Computed values

Nb in Im3̄m, no. 229, freestanding 1.82-nm-thick (111)-oriented thin film, 19 atomic layers thick, [12̄1] transport direction, T = 300 K
functional: r²SCAN
remark: not checked against measurements; magnetic here, unlike the bulk, perhaps spuriously; functionals differ widely on its moments
ballistic conductance per width (Fermi level shifted by -0.2 eV): 19.0 G₀/nm
ballistic conductance per width (Fermi level shifted by -0.1 eV): 16.4 G₀/nm
ballistic conductance per width (Fermi level shifted by +0.1 eV): 13.8 G₀/nm
ballistic conductance per width (Fermi level shifted by +0.2 eV): 12.5 G₀/nm

Al₃Hf in I4/mmm, no. 139, freestanding 2.96-nm-thick (101)-oriented thin film, tI8 D0₂₂ lattice, 33-layer slab cut 0.90 Å above the next Al layer, Al termination top and bottom, at 300 K, current parallel to [11̄1̄]
functional: PBEsol on rescaled r²SCAN geometries
remark: not checked against measurements; partly reconstructed from the ideal cut
ballistic conductance per width: 15.0 G₀/nm
ballistic conductance per cross-sectional area: 0.394 ×10¹⁵ S/m²
ratio to the bulk's ballistic conductance per area: 0.813
ratio to the bulk's conductivity (at the same constant relaxation time): 0.671